| Crystal | Space group | Theory | Wavelength (dip in reflectance) [nm] | Reflectance (dip in reflectance) [%] |
|---|---|---|---|---|
| Bi4Ti | P4/mcc, no. 124 | r2SCAN+rVV10 | 740 | 56 |